{"formula": "Q³ α-cristobalite SiO₂(101) surface (4.9 SiOH nm⁻²)", "case": "band of the antisymmetric deformation of CH3 bonded to Si (6 modes per cell) at the reacting site before the step O-SiMe3* + [AlMe2(OiPr)]2 → O-Al2Me3(OiPr)2* + SiMe4 (earlier: SiMe3(NMe2) binds at O-H and loses NMe2 as HNMe2), 1.6 nm² cell", "xc": "rev-vdW-DF2", "remark": "such values missed their lab check in r2SCAN+rVV10", "harmonic wavenumber (intensity-weighted mean) [cm-1]": 1414}
{"formula": "β-phase Si₃N₄ (0001) surface with areal densities of 6.0 NH₂/nm² and 6.0 NH/nm²", "case": "band of the twist of NH2 bonded to Ru and Si (mixed with the rock of CH3 bonded to C; 2 modes per cell) at the reacting site after the step Ru(dmbd)(CO)3 → Ru(dmbd)(CO)2* + CO (dmbd = 2,3-dimethylbutadiene), 1.5 nm² cell", "xc": "GGA-PBEsol", "remark": "such values missed their lab check in r2SCAN+rVV10; the product may have lower forms", "harmonic wavenumber (intensity-weighted mean) [cm-1]": 986}
{"formula": "monoclinic HfO2", "sg": "P21/c", "case": "Mg on Hf's site next to S on O's site, charge +2, at a 3-fold site of O, C1 symmetry, local vibrational mode: the highest of 2, mainly a stretch of O-S", "xc": "r²SCAN", "remark": "its lab check passed, but had no case like this", "harmonic wavenumber [cm-1]": 930, "harmonic wavenumber (³⁴S in place of ³²S at the defect's S) [cm-1]": 923, "harmonic wavenumber (¹⁸O in place of ¹⁶O at an O 1.57 Å from the defect's S) [cm-1]": 895}
{"formula": "GaAs(110), with one OH on each top Ga and one H on each top As", "case": "band of the O-H stretch of weakly hydrogen-bonded OH bonded to Ga (one mode per cell) at the reacting site after the step O-H* + MoO2Cl2 → O-MoO2Cl* + HCl, 1.4 nm² cell", "xc": "rev-vdW-DF2", "remark": "the product may have lower forms", "harmonic wavenumber [cm-1]": 3579}
{"formula": "wurtzite AlN", "sg": "P6₃mc, hexagonal", "case": "B_Al-Si_Al pair, charge 0, C1 symmetry, local vibrational mode: the highest of 3, mainly a stretch of N-Si", "xc": "HSE06 at r2SCAN's lattice", "harmonic wavenumber [cm-1]": 972}
{"formula": "ZrHfO₄", "sg": "Pc, monoclinic", "case": "N_O-Ti_Hf pair, polar orthorhombic phase, Hf and Zr in alternate (001) planes, charge +1, at a 3-fold site of O, C1 symmetry, local vibrational mode: the only one, mainly a stretch of O-N", "xc": "HSE06 at r2SCAN's lattice", "remark": "its lab check passed, but had no case like this; may lie within the host's longitudinal optical band", "harmonic wavenumber [cm-1]": 894}
{"formula": "Al(111) with no preadsorbed species", "case": "band of the bend of CH bonded to two C and Ru (the 5th highest in wavenumber of 6 such; 2 modes per cell) at the reacting site after the step RuCp2 → Ru(C5H5)* + C5H5*, 1.1 nm² cell", "xc": "rev-vdW-DF2", "remark": "such values missed their lab check in r2SCAN+rVV10; the product may have lower forms", "harmonic wavenumber (intensity-weighted mean) [cm-1]": 859}
{"formula": "diamond-cubic Ge", "case": "Sn_Ge-Fᵢ pair, at the measured lattice, charge +1, C1 but nearly Cs symmetry, local vibrational mode: the 2nd highest of 2", "xc": "r²SCAN", "harmonic wavenumber [cm-1]": 310, "harmonic wavenumber (64-site cell, one k-point) [cm-1]": 310}
{"formula": "monoclinic Ga₂O₃", "case": "C_O-Si_Ga pair, charge 0, at a 3-fold site of O and a 4-fold site of Ga, C1 symmetry, local vibrational mode: the 2nd highest of 4", "xc": "PBEsol at r2SCAN's lattice", "remark": "its lab check passed, but had no case like this; may lie within the host's longitudinal optical band", "harmonic wavenumber [cm-1]": 822}
{"formula": "zinc blende InP", "case": "C_P-Sn_In pair, charge 0, C3v symmetry, local vibrational mode: the highest of 2, mainly a stretch of Sn-C", "xc": "PBEsol at r2SCAN's lattice", "harmonic wavenumber (64-site cell, one k-point) [cm-1]": 514}
{"formula": "4H-SiC(0001) with one Si–H bond at every outermost Si atom", "case": "band of the bend of SiH bonded to three C (10 modes per cell) at the reacting site before the step Si-H* + Hf(NMe2)4 → Si-Hf(NMe2)3* + HNMe2, 1.0 nm² cell", "xc": "rev-vdW-DF2", "harmonic wavenumber (intensity-weighted mean) [cm-1]": 756}
{"formula": "diamond (C)", "case": "V_C-Hᵢ pair, charge -2, Cs symmetry, local vibrational mode: the highest of 2, mainly a stretch of C-H", "xc": "RPBE at r2SCAN's lattice", "remark": "may depend on the cell's size and k-points; rough, as the stretch pulls hard on its neighbours", "harmonic wavenumber [cm-1]": 2702}